DFT results

When LaYAl4 (space group F-43m) is calculated with DFT-PBE, the unit cell dimension a is 8.020 Å, the theoretical density is 4.323 g/cm3 and the mean distance to the closest neighbouring atom is 2.998 Å.